Simulation summary

We ran rev-vdW-DF2 on Ti(N(CH3)2)CpN adsorbed on N/Ti-terminated TiN(100) and found that its shortest bond from adsorbate Ti to surface N is 2.05 Å, its shortest bond from adsorbate Ti to surface Ti is 2.78 Å, its shortest bond from adsorbate N to surface Ti is 1.84 Å, its longest Ti-N bond length within the adsorbate is 2.10 Å, its C-N bond length within the adsorbate is 1.47 Å and its longest Ti-C bond length within the adsorbate is 2.50 Å.
When Nd_Li at the 180° (11$\bar{2}$0) DW in R3c-LiNbO$_3$ (the Y wall, charge +2, defect at (0.25, 0.25, 0.25) of the non-polar parent's rhombohedral cell, one defect per 82 Å² of wall) is calculated with r²SCAN+rVV10 (remark: not checked against measurements; uncorrected for its images' field, which can attract the wall), the barrier for the wall to step through the defect (easier direction) is 0.023 eV, the barrier for the wall to step through the defect (harder direction) is 0.062 eV, the highest overall climb for the wall to pass the defect (easier direction) is 0.307 eV and the highest overall climb for the wall to pass the defect (harder direction) is 0.307 eV.
When an In atom (bonded to 5 O and 1 H; to 5 O without the defect; 2.22 Å from the defect) at an O vacancy holding one H (charge +1; as H on metal; the missing O was bonded to 1 In, 1 Ga and 2 Zn; nearest metals Zn at 1.9 Å, Ga at 1.9 Å, In at 2.2 Å, Zn at 2.4 Å and In at 3.4 Å) in amorphous indium gallium zinc oxide with an atomic ratio of In:Ga:Zn = 1:1:2 is calculated with HSE06 on r²SCAN geometries (remark: such values missed their lab check, which had only other elements; a learned potential made the glass), the quadrupole coupling C_Q of ¹¹⁵In is 319 MHz.
When a Ga atom (bonded to 4 O at 1.82 to 1.89 Å) (the highest in coupling of 3 such) in low-density a-InGaZnO$_4$ (ρ = 5.24 g/cm³) (defect-free, quenched sample 7) is calculated with HSE06 on r²SCAN geometries (remark: such values missed their lab check; a learned potential made the glass), the quadrupole coupling C_Q of ⁷¹Ga is 35.3 MHz.
We ran harmonic transition-state theory on rev-vdW-DF2 on SiH$_3$CH$_3$(ads) → SiH$_2$CH$_3$(ads) + H(ads) on the Cu(111) surface (remark: this method missed its lab check on barriers) and found that its log10 of the forward rate constant in s⁻¹ (200 °C) is 12.6, its log10 of the forward rate constant in s⁻¹ (300 °C) is 12.7, its log10 of the forward rate constant in s⁻¹ (400 °C) is 12.7, its log10 of the backward rate constant in s⁻¹ (300 °C, per site at unit coverages) is 9.3 and its log10 of the reaction probability per collision from the gas (300 °C) is -0.2.
When the Σ41 (540)[001] symmetric tilt grain boundary in bcc W is calculated with r²SCAN (remark: not checked against measurements), the work of separation is 5.58 J/m².
When the etch step HCl(g) → Cl (on 1 Hf) + H (on 1 O) (HCl splitting its H-Cl bond, starting over Hf and O) on hydroxylated monoclinic HfO2(001), with 7.6 bridging OH per nm² (1.06 nm² cell) is calculated with ωB97M-V//r²SCAN+rVV10 (remark: not checked against measurements), the adsorption energy before reaction (negative if bound) is -0.31 eV and the reaction energy (from the separated reactants to the product) is -1.64 eV.
When the recoil ejection of H from the surface of Si(100)-(2×1), with one H on each dimer atom (kick along the outward normal to the H atom, which has 1 H-Si bond to the surface and is outermost, 1.18 nm² cell at 0 K) is calculated with r²SCAN molecular dynamics (remark: this method missed its lab check on differences between elements' cohesive energies), the threshold recoil energy is 3.62 eV and the ratio of the threshold recoil energy to the frozen-atom removal energy is 1.03.
When F_O in amorphous In-Ga oxide (In:Ga = 1:2) (charge -1, as a fluoride ion, with two electrons trapped near it, with F bonded to Ga at 1.97 Å, In at 2.17 Å) is calculated with r²SCAN (remark: a learned potential made the glass), the highest harmonic wavenumber of the defect's atoms, with the host held is 414 cm-1 and the Bader charge of that F is -0.80 e.
We ran r²SCAN-D4/SMD//B3LYP-D4 on the aqueous cleavage of the Si-F bond of Si(OH)3-F by NH3 (3 further explicit waters, etchant at 1 mol/L, associative path) (remark: this method missed its lab check) and found that its Gibbs energy of the reactant complex relative to the separated reactants (25 °C) is 4.9 kJ/mol, its Gibbs energy of the first transition state relative to the separated reactants (Si-N forms, 25 °C) is 35.3 kJ/mol, its Gibbs energy of the intermediate relative to the separated reactants (adduct, 25 °C) is 16.9 kJ/mol, its Gibbs energy of the second transition state relative to the separated reactants (Si-F breaks, 25 °C) is 62.1 kJ/mol and its Gibbs energy of the product complex relative to the separated reactants (25 °C) is 55.1 kJ/mol.
When the transition state of the gas-phase silylation SiH2Cl2 + Si2Cl6 → SiH2ClSiCl3 + SiCl4 (singlet path) is calculated with ωB97X-D3(BJ), the magnitude of the imaginary frequency is 165 cm-1, the Si-Cl distance (additional bond between the two reactants) is 3.02 Å, the Si-Cl Mayer bond order (additional bond between the two reactants) is 0.13 and the total Hirshfeld charge on the first reactant's atoms is 0.12 e.
We ran ωB97M-V//PBE0-D3(BJ) on the gas-phase reaction Hf(OtBu)4 → Hf(OH)(OtBu)3 + Me2C=CH2 (remark: not checked against measurements) and found that its activation enthalpy at 298 K (one step) is 251.5 kJ/mol, its Gibbs energy of activation at 298 K and 1 bar (one step) is 258 kJ/mol, its Gibbs energy of activation at 500 K and 1 bar (one step) is 261 kJ/mol and its Gibbs energy of activation at 700 K and 1 bar (one step) is 265 kJ/mol.
We ran rev-vdW-DF2//r²SCAN+rVV10 on the reaction Ru(tmm)(CO)3 → Ru(tmm)(CO)2* + CO (Ru(tmm)(CO)3 = tricarbonyl(trimethylenemethane)ruthenium) at a full inhibitor layer of CF3COOH (bound by CF3COOH + OH* → C2O2F3* + H2O; 3.4 per nm²) on amorphous SiO2 with 4.1 OH per nm² (1.45 nm² cell) (remark: not checked against measurements; one patch of a glass that a learned potential made; the separated products may be too high; the slab has a lower form) and found that its reaction energy (from the separated reactants to the separated products) is 1.90 eV.
We ran r²SCAN-D4/SMD//B3LYP-D4 with no outer waters on the aqueous conversion of [CrF3(OH)2(H2O)]²⁻ (octahedral, quartet) to [CrF3(OH)2]²⁻ (square pyramidal, quartet) (balanced by liquid water) (remark: not checked against measurements) and found that its standard Gibbs energy change at 25 °C is 19.9 kJ/mol.
We ran scalar-relativistic r²SCAN on an isolated pair of neutral N and O atoms (lowest electronic state found, classical scattering by the repulsive part of the potential, N striking O at rest, by laboratory energy) (remark: not checked against measurements) and found that its nuclear stopping cross section (at 188 eV) is 106 eV Å², its nuclear stopping cross section (at 563 eV) is 184 eV Å², its nuclear stopping cross section (at 1875 eV) is 246 eV Å² and its nuclear stopping cross section (at 5626 eV) is 247 eV Å².
We ran PBEsol + non-self-consistent spin-orbit coupling on rescaled r²SCAN geometries on a freestanding NW (wire axis ∥ [100], D = 0.95 nm) of cubic PtAl (P2$_1$3) (24 atoms per repeat, as Al12Pt12, 300 K, current along the wire) (remark: not checked against measurements; very sensitive to the Fermi level) and found that its ballistic conductance (Fermi level shifted by -0.2 eV) is 3.30 G₀, its ballistic conductance (Fermi level shifted by -0.1 eV) is 2.07 G₀, its ballistic conductance (Fermi level shifted by +0.1 eV) is 4.08 G₀ and its ballistic conductance (Fermi level shifted by +0.2 eV) is 3.04 G₀.
When manganese impurity at the CSL Σ9 (114)[1$\bar{1}$0] symmetric tilt boundary in fcc iridium (substituting for Ir 0.5 Å from the boundary plane, one solute atom per 1.25 nm²) is calculated with r²SCAN (remark: this method missed its lab check), the segregation energy from a substitutional site in bulk Ir (negative if bound) is -0.22 eV.
When the gas-phase dissociative ionization e⁻ + In(MeCp) → In + MeCp⁺ + 2 e⁻ is calculated with ωB97M-V//ωB97X-D3(BJ) (remark: not checked against measurements; a ground state's spin is unsure), the thermochemical threshold energy at 0 K is 11.04 eV.
We ran r²SCAN+rVV10 on V_O at the 180° domain wall parallel to (010) in the polar orthorhombic Pca2₁ phase of Hf$_{0.5}$Zr$_{0.5}$O$_2$ (with the tetragonal pattern kept and the polar layers in register, cations ordered in planes that alternate along c, charge +2, defect at (0.25, 0.75, 0.25) of the non-polar parent's cell, 3-fold O site, one defect per 53 Å² of wall, wall moving with oxygen staying in its cation tetrahedron) (remark: not checked against measurements; the wall slides freely from some places; uncorrected for its images' field, which can attract the wall) and found that its highest overall climb for the wall to pass the defect (easier direction) is 0.725 eV and its highest overall climb for the wall to pass the defect (harder direction) is 0.734 eV.
We ran r²SCAN+rVV10 on a vacuum-separated HfO$_2$ ($\bar{1}$11) slab containing 6 cation layers and constructed from the monoclinic structure (space group P21/c) (bare, doped with 1 Ba for Hf and 1 O vacancy per 44 Å² cell, dopants in the second cation layer) (remark: not checked against measurements) and found that its mean effective coordination number of Ba is 9.5, its mean bond length of Ba is 2.731 Å, its mean Bader charge of Ba is 1.55 e, its shortest distance from Ba to O vacancy is 4.03 Å and its mean change in the bond vectors far from the dopants is 0.03 Å.
When a lithium dopant on a silicon site in β-Si$_3$N$_4$ (P6$_3$/m) is calculated with r²SCAN, the Bader charge of the Li atom (defect charge +3) is 0.91 e, the Bader charge of the Li atom (defect charge 0) is 0.86 e, the Bader charge of the Li atom (defect charge -1) is 0.86 e, the Bader charge of the Li atom (defect charge -2) is 0.86 e and the Bader charge of the Li atom (defect charge -3) is 0.86 e.
When the reaction TiCl4 → TiCl3* + Cl* (dissociative adsorption) on bare Rh(111) (0.99 nm² cell) is calculated with transition-state theory on rev-vdW-DF2//r²SCAN+rVV10 (remark: r2SCAN+rVV10 missed its lab check on barriers; its electronic state is in doubt; r2SCAN+rVV10's magnetism here may be an artefact), the log10 of the rate constant of crossing the barrier in s⁻¹ (from the adsorbed state, 100 °C) is 10.7, the log10 of the rate constant of crossing the barrier in s⁻¹ (from the adsorbed state, 200 °C) is 11.1, the log10 of the rate constant of crossing the barrier in s⁻¹ (from the adsorbed state, 300 °C) is 11.3 and the log10 of the rate constant of crossing the barrier in s⁻¹ (from the adsorbed state, 400 °C) is 11.5.
When the reaction MoOF3* → MoOF2* + F* on Mo(110) precovered with 10.7 O per nm² (1.12 nm² cell) is calculated with r²SCAN+rVV10//rev-vdW-DF2 (remark: the same calculation in rev-vdW-DF2 missed its lab check on clean surfaces' barriers; the layer has a lower arrangement that the search missed; the layer rearranges into a higher form than its reference, and a lower one may exist; the clean surface was searched harder than the layer), the energy of the transition state less that on the clean surface, both relative to the gas is 1.98 eV.
When gaseous Ti(SiHCl2)Br3 is calculated with ωB97X-D3(BJ), the dipole moment is 1.51 D.